When Ag8SiTe6 in Pmn2_1 is calculated with r2SCAN+rVV10 shifted to the HSE06 gap, the refractive index along the a axis at 589 nm is 3.74, the refractive index along the b axis at 589 nm is 3.71 and the refractive index n_c at 589 nm is 3.83.
We ran r2SCAN+rVV10 on CsRbOs2O8 in C2/m and found that its mean atomic spin moment of osmium including its induced spin density is 1 μB.